Computed values

Calculations on a surface Zr atom (bonded to 6 O and H; 0.9 Å below the adsorbate-free surface's top heavy atom) beside reacted B2H6 (rearranged) on ZrO2(-111) (monoclinic, clean surface) (adsorption density 0.75 nm⁻²) with r²SCAN ΔSCF on r²SCAN+rVV10 geometries (remark: its lab check passed, but had no case like this; its calibration, in a metal, may not carry over; other products may be lower; less sure for a transition metal in a compound) yield a core-level Zr 3d5/2 binding energy (from the vacuum level of the adsorbate-free surface, calibrated to one measured line) of 186.75 eV.